DFT results

Formula; Space group; System; Theory; Result
tetragonal Cu3YCa2; P4/mmm, No. 123; -; GGA-PBEsol; "resistivity times mean free path, ρλ (in the basal plane) 9.958 10⁻¹⁶ Ω m²; resistivity times mean free path, ρλ (along c) 15.79 10⁻¹⁶ Ω m²; Poisson's ratio (Hill average) 0.280; longitudinal speed of sound in a polycrystal 4.193 km/s; transverse speed of sound in a polycrystal 2.317 km/s; elastic Debye temperature 278.7 K"
tetragonal Al3NiLa; I4mm, No. 107; -; GGA-PBEsol; "resistivity times mean free path, ρλ (in the basal plane) 13.26 10⁻¹⁶ Ω m²; resistivity times mean free path, ρλ (along c) 14.55 10⁻¹⁶ Ω m²; Poisson's ratio (Hill average) 0.269; longitudinal speed of sound in a polycrystal 5.690 km/s; transverse speed of sound in a polycrystal 3.201 km/s; elastic Debye temperature 398.3 K"
YPdAuAg; I-4m2; -; GAM; "resistivity times mean free path, ρλ (in the basal plane) 12.99 10⁻¹⁶ Ω m²; resistivity times mean free path, ρλ (along c) 17.70 10⁻¹⁶ Ω m²"
hexagonal MoAs (molybdenum monoarsenide); P-6m2, No. 187; [0001] axis strained uniaxially by -3%; r²SCAN; "resistivity times mean free path, ρλ (in the basal plane) 13.74 10⁻¹⁶ Ω m²; resistivity times mean free path, ρλ (along c) 9.962 10⁻¹⁶ Ω m²; energy relative to the unstrained cell 15.14 meV/atom; uniaxial stress, positive in tension -9.979 GPa"
tetragonal TiCuNi2; I4/mmm, No. 139; -; GGA-PBEsol; "resistivity times mean free path, ρλ (in the basal plane) 14.34 10⁻¹⁶ Ω m²; resistivity times mean free path, ρλ (along c) 9.238 10⁻¹⁶ Ω m²"
CaNbP2; R-3m; -; r²SCAN; "resistivity times mean free path, ρλ (in the basal plane) 10.97 10⁻¹⁶ Ω m²; resistivity times mean free path, ρλ (along c) 31.28 10⁻¹⁶ Ω m²"
YVB4; P6/mmm; -; GGA-PBEsol; "resistivity times mean free path, ρλ (in the basal plane) 13.45 10⁻¹⁶ Ω m²; resistivity times mean free path, ρλ (along c) 33.10 10⁻¹⁶ Ω m²; Poisson's ratio (Hill average) 0.129; longitudinal speed of sound in a polycrystal 9.857 km/s; transverse speed of sound in a polycrystal 6.435 km/s; elastic Debye temperature 992.7 K"
tetragonal In2RhIr; P4/mmm, No. 123; -; r²SCAN; "resistivity times mean free path, ρλ (in the basal plane) 13.24 10⁻¹⁶ Ω m²; resistivity times mean free path, ρλ (along c) 18.22 10⁻¹⁶ Ω m²"